First-principles data

| Crystal | Case | Functional | Remark | Core-level Si 2p3/2 binding energy (from the vacuum level of the adsorbate-free surface, calibrated to one measured line) [eV] |
|---|---|---|---|---|
| (001) facet of monoclinic-phase ZrO2, fluorinated to 7.5 bridging F per nm² | Si atom (in C3H9Si; bonded to 3 C, and to O of the surface) of reacted SiMe3Cl (split into C3H9Si (on O) and Cl (on Zr)), 0.93 nm⁻² coverage | r²SCAN ΔSCF on r²SCAN+rVV10 geometries | its lab check passed, but had no case like this; other products may be lower | 106.23 |